Computed values

[LDA] ScZr4In (Cmmm), (010) surface, 21.2 Å film: work function = 3.48 eV
[LDA] NaZr2VF11 (C2/m), S substituting for F (site 4 of 5), 1 in 22 (remark: doubtful: it includes the strain energy of another functional's geometry): substitution energy = 3.30 eV
[r2SCAN] ordered Sn₀.₂Si₀.₈ (I-4m2), neutral antisite Si on the Sn sublattice (SiSn), 30-atom cell, Sn-rich: formation energy = -0.57 eV
[BLYP+U] NdIrP (I4₁md): magnetic moment = 1.03 μB/atom
[PBEsol] RhIn₂ (I4/mcm): bulk modulus = 96 GPa
[HSE06] Pb₃CdSn₃Te₇ (P1), neutral Pb-site vacancy (VPb) (site 2 of 3), 28-atom cell, from the pure elements (remark: doubtful: it includes the strain energy of another functional's geometry): formation energy = 1.53 eV
[r2SCAN] Ti4AuGaC2 (P-6m2): lattice constant a = 3.064 Å, lattice constant c = 13.50 Å, density = 7.296 g/cm³, mean distance to the nearest neighbour = 2.293 Å, shortest distance between two atoms = 2.110 Å
[SOGGA] Ir₂Co₃NiAl₂ (Pmmm): density of states within about 0.4 eV of the Fermi level = 1.146 states/eV per atom, spin polarisation near the Fermi level = -36.83 %, largest spin moment on one atom = 1.452 μB